Simulation summary

- gas-phase dissociative electron attachment e⁻ + ZnEtF → ZnF + C2H5⁻: PBE0-D3(BJ)//ωB97X-D3(BJ) (remark: not checked against measurements) thermochemical threshold at 0 K 3.27 eV